First-principles data

ScIn3Ga4N8 [#1] by DFT (PBE) (remark: doubtful: it includes the strain energy of another functional's geometry) -> ΔE_mix vs. Cm InGaN2 and Cm ScGaN2 1.431 meV atom⁻¹